a-Si₃N₄ with 4.3 NH₂/nm² and 4.3 NH/nm², tetrakis(dimethylamido)hafnium adsorbed on a full inhibitor layer of CF3COOH (bound by CF3COOH + NH2* → C2O2F3* + NH3; 3.4 per nm²), less one molecule per cell,, 1.16 nm² periodic slab model by transition-state theory on ωB97M-V//r²SCAN+rVV10 (remark: not checked against measurements; one patch of a glass that a learned potential made; the slab has a lower form; with estimated vibrations) → Arrhenius activation energy of molecular desorption (250 °C) 0.74 eV, log10 of the rate constant of molecular desorption in s⁻¹ (150 °C) 10.2, log10 of the rate constant of molecular desorption in s⁻¹ (250 °C) 11.9, log10 of the rate constant of molecular desorption in s⁻¹ (350 °C) 13.1
bare (0001) face of ruthenium, H2O adsorbed on a full inhibitor layer of butylphosphonic acid (bound by BuPO3H2 → PC4H10O3* + ½ H2; 5.7 per nm²), 1.57 nm² periodic slab model by transition-state theory on r²SCAN+rVV10 (remark: this method missed its lab check on layers' densities and losses; includes a rearrangement of the surface) → Arrhenius activation energy of molecular desorption (250 °C) 0.54 eV, log10 of the prefactor of molecular desorption in s⁻¹ (250 °C) 17.7, log10 of the rate constant of molecular desorption in s⁻¹ (150 °C) 11.2, log10 of the rate constant of molecular desorption in s⁻¹ (250 °C) 12.5